Computed values

| crystal | symmetry | method | theoretical direct band gap [eV] | theoretical band gap with SOC [eV] | theoretical smallest direct gap including spin–orbit coupling (SOC) [eV] |
|---|---|---|---|---|---|
| F1 K3 Se1 | Pm-3m | HSE06 | 3.39 | 3.28 | 3.28 |